Simulation summary

chalcopyrite AgGaTe2(110) on cubic GaSb(110) was studied in r2SCAN+rVV10 with dielectric-dependent hybrid r2SCAN band edges (remark: not checked against measurements), where its band offset VBM(film) − VBM(substrate) equals -0.55 eV and its band offset CBM(film) − CBM(substrate) equals 0.03 eV.